Calculated properties

SiH₃ on the bare iridium (111) surface, molecular adsorption, coverage 0.98 nm⁻² | vdW-DF2 (remark: at best metastable, as a reacted form is lower in r2SCAN+rVV10) | shortest interfacial Si-Ir bond, adsorbate Si to substrate Ir 2.45 Å
SiI adsorbed on Si-terminated IrSi(011) (axes b < a < c) | rev-vdW-DF2 (remark: an adsorbate has partly split; some starts fell apart, so it may be short-lived) | nearest-neighbour Si_ads–Ir_surf distance 2.33 Å | nearest-neighbour I_ads–Si_surf distance 2.57 Å | intra-adsorbate Si–I bond length 3.10 Å